First-principles data

crystal  symmetry  system  functional  V_avg for complete Na removal [V]
NaTiV2O6  C2/m  element: Na  r²SCAN+U  2.19